Computed values

When intermetallic Mn2Co3Al(11-20) surface (P-3m1) is calculated with r2SCAN meta-GGA, the γ_surf is 2.35 J m-2.
We ran r2SCANh on β-Zr2N2S and found that its heat of formation is -2.02 eV atom⁻¹.
When the (010) surface of Li2SiSe3 (Cc) is calculated with r2SCAN+rVV10, the γ_surf is 0.53 J m-2.
When CdAlAsSe (R3m) is calculated with perturbation theory (r2SCAN), the high-frequency dielectric constant used as input to AMSET is 7.4.
When U2Co3Ge (uranium cobalt germanide) (P63/mmc) is calculated with r2SCAN, from the optical spectrum, the plasma frequency of the Drude term is 2.80 eV.
When a (113) slab of NbNiGe2 (niobium nickel germanide) (P4/nmm) is calculated with r2SCAN meta-GGA, the γ_surf is 1.79 J m-2.
We ran Boltzmann equation in r2SCAN+U on MgV4O10 (magnesium vanadium oxide) (P-1) and found that its κ_C/(κ_P + κ_C) at T = 300 K (r2SCAN+U phonon BTE) is 5.00 % and its mode-averaged phonon linewidth normalized by frequency at 300 K in r2SCAN with a Hubbard U correction is 1.8 %.
When SnSbSe3 (R3m) is calculated with G0W0 from r2SCAN, the G0W0 electron lifetime at 2 eV is 8.6 fs, the λ_IMFP of electrons at an energy of 2 eV (G0W0) is 3.4 nm, the λ_IMFP of electrons at an energy of 5 eV (G0W0) is 1.1 nm, the G0W0 hole lifetime at 2 eV is 5.6 fs and the inelastic scattering length of holes at 2 eV in the G0W0 approximation is 2.5 nm.